With ωB97X-D3(BJ), we obtain for gaseous SiClBr2I⁺ (doublet, cation of: dibromochloroiodosilane) a largest Br-Si-Cl angle of 116 degrees, a smallest Br-Si-I angle of 83 degrees, a largest Br-Si-I angle of 113 degrees and a Cl-Si-I angle of 112 degrees.